{"compound": "Pd4CoFe5", "space_group": "Pmmm", "method": "DFT (r2SCAN)", "density [g/cm³]": 9.524, "mean distance to the nearest neighbour [Å]": 2.581, "lattice constant a [Å]": 2.730, "lattice constant b [Å]": 3.576, "lattice constant c [Å]": 13.64, "mean distance from Pd to its 12 nearest neighbours [Å]": 2.681}
{"compound": "In2AlCu9", "space_group": "Immm", "method": "DFT (PBEsol)", "density [g/cm³]": 8.764, "mean distance to the nearest neighbour [Å]": 2.499, "lattice constant a [Å]": 4.143, "lattice constant b [Å]": 6.076, "lattice constant c [Å]": 12.47, "mean distance from Al to its 8 nearest neighbours [Å]": 2.460}
{"compound": "Bi5Sb3S12", "space_group": "Pm", "method": "HSE06+D3", "density [g/cm³]": 5.982, "mean distance to the nearest neighbour [Å]": 2.573, "lattice constant a [Å]": 11.12, "lattice constant b [Å]": 3.913, "lattice constant c [Å]": 11.46, "β of the conventional cell [°]": 90.35}
{"compound": "PtSn2Se5S", "space_group": "Cm", "method": "HSE06+D3", "density [g/cm³]": 6.464, "mean distance to the nearest neighbour [Å]": 2.549, "lattice constant a [Å]": 13.93, "lattice constant b [Å]": 3.742, "lattice constant c [Å]": 8.783, "β of the conventional cell [°]": 105.3}
{"compound": "Sn5Co2La4", "space_group": "C2/m", "method": "DFT (r2SCAN)", "density [g/cm³]": 7.347, "mean distance to the nearest neighbour [Å]": 2.835, "lattice constant a [Å]": 14.22, "lattice constant b [Å]": 4.632, "lattice constant c [Å]": 11.06, "β of the conventional cell [°]": 128.1}
{"compound": "Ta3VPt12", "space_group": "Fmm2", "method": "DFT (r2SCAN)", "density [g/cm³]": 19.77, "mean distance to the nearest neighbour [Å]": 2.751, "lattice constant a [Å]": 9.113, "lattice constant b [Å]": 11.11, "lattice constant c [Å]": 9.740, "mean distance from V to its 12 nearest neighbours [Å]": 2.776}
{"compound": "ordered MgAl0.5Ga1.5Te4", "space_group": "C2", "method": "hybrid DFT (HSE06)", "density [g/cm³]": 4.735, "mean distance to the nearest neighbour [Å]": 2.659, "lattice constant a [Å]": 8.795, "lattice constant b [Å]": 11.84, "lattice constant c [Å]": 8.795, "β of the conventional cell [°]": 89.98}
{"compound": "Al8Cu2AgNi3", "space_group": "Pm", "method": "DFT (PBEsol)", "density [g/cm³]": 5.461, "mean distance to the nearest neighbour [Å]": 2.512, "lattice constant c [Å]": 14.34, "β of the conventional cell [°]": 96.64, "mean distance from Ag to its 12 nearest neighbours [Å]": 2.716, "mean distance from Ni to its 12 nearest neighbours [Å]": 2.645}
{"compound": "RuCoEuSi2", "space_group": "I-4m2", "method": "DFT (PBEsol)", "density [g/cm³]": 7.703, "mean distance to the nearest neighbour [Å]": 2.477, "mean distance from Ru to its 4 nearest neighbours [Å]": 2.315, "mean distance from Co to its 4 nearest neighbours [Å]": 2.315}
{"compound": "Y3Li5", "space_group": "Amm2", "method": "DFT (PBEsol)", "density [g/cm³]": 2.582, "mean distance to the nearest neighbour [Å]": 3.092, "lattice constant a [Å]": 5.154, "lattice constant b [Å]": 7.166, "lattice constant c [Å]": 10.50, "mean distance from Li to its 12 nearest neighbours [Å]": 3.298}
{"compound": "Sn5Hf3B4N4", "space_group": "Cm", "method": "DFT (PBEsol)", "density [g/cm³]": 8.155, "mean distance to the nearest neighbour [Å]": 2.115, "lattice constant a [Å]": 6.385, "lattice constant b [Å]": 6.109, "lattice constant c [Å]": 12.90, "β of the conventional cell [°]": 96.06}
{"compound": "ZrHf5S2Se10", "space_group": "P1", "method": "HSE06+D3", "density [g/cm³]": 6.727, "mean distance to the nearest neighbour [Å]": 2.602, "lattice constant a [Å]": 6.445, "lattice constant b [Å]": 9.011, "lattice constant c [Å]": 9.017, "mean distance from Zr to its 6 nearest neighbours [Å]": 2.660}